First-principles data

- Cu2CdGeSe2S2 [C2]: r2SCAN meta-GGA highest polar longitudinal frequency 368 cm-1
- tetragonal Al1 Cu1 Te4 Zn2 [I$\bar{4}$2m]: r²SCAN and r²SCAN+rVV10 highest polar longitudinal frequency 320 cm-1
- NiTaO4 [I41md]: r²SCAN+U and HSE06 highest polar longitudinal frequency 773 cm-1
- triclinic Be8 Na6 O11 [P$\bar{1}$]: r2SCAN meta-GGA highest polar longitudinal frequency 1161 cm-1